Calculated properties

PBEsol run on Co2Ag2Cu(11-20) surface (No. 160), 5.3 Å slab finished: density of states within about 0.2 eV of the Fermi level = 0.984 states/eV per atom, largest spin moment on one atom = 1.895 μB
LDA run on VMnRuCo(110) surface (No. 216), 8.2 Å slab (remark: doubtful) finished: density of states within about 0.2 eV of the Fermi level = 1.123 states/eV per atom, spin polarisation near the Fermi level = 15.77 %, largest spin moment on one atom = 3.683 μB
r2SCAN+SOC run on CuTiGe(010) surface (No. 62), 5.7 Å slab finished: density of states within about 0.2 eV of the Fermi level = 0.736 states/eV per atom
PBEsol run on ScZr2In3(100) surface (No. 65), 13.2 Å slab finished: density of states within about 0.2 eV of the Fermi level = 0.946 states/eV per atom
LDA run on CaMnAsH(100) surface (No. 129), 5.7 Å slab finished: density of states within about 0.2 eV of the Fermi level = 0.452 states/eV per atom, spin polarisation near the Fermi level = -25.25 %, largest spin moment on one atom = 3.241 μB
r2SCAN+SOC run on Ta5W4Cu(110) surface (No. 123), 6.8 Å slab finished: density of states within about 0.2 eV of the Fermi level = 0.930 states/eV per atom
LDA run on AuCu2In4, (100)-oriented film, ≈11-Å-thick layer, indices in the ordered crystal's lattice basis (remark: doubtful) finished: density of states within about 0.2 eV of the Fermi level = 0.435 states/eV per atom
vdW-DF2 run on B20 PtAl (No. 198) finished: density of states within about 0.2 eV of the Fermi level = 0.230 states/eV per atom
r2SCAN run on LaTeSe2O(100) surface (No. 129), 4.1 Å slab finished: density of states within about 0.2 eV of the Fermi level = 0.202 states/eV per atom
HSE06 run on Bi3AsSe2(010) surface (No. 15), 20.7 Å slab finished: density of states within about 0.2 eV of the Fermi level = 0.430 states/eV per atom
r2SCAN run on Ni2CuAl2(11-20) surface (No. 156), 7.9 Å slab finished: density of states within about 0.2 eV of the Fermi level = 0.522 states/eV per atom
MS0 run on Ca3Pd2Au7 (C2/m), (100) surface, 9.0 Å film finished: density of states within about 0.2 eV of the Fermi level = 0.336 states/eV per atom